DFT results

Formula & Space group & Case & Theory & DOS within ~0.2 eV of E$_{F}$ [states/eV per atom] & Electron spin polarization in an energy window around E$_{F}$ [%] & max. atomic spin moment m$_{s}$ [μB] \\
\hline
GdAu$_{2}$Si$_{2}$ & I4/mmm & (1 0 0) facet, 4.2 Å slab & r²SCAN & 0.304 & 6.57 & 7.136 \\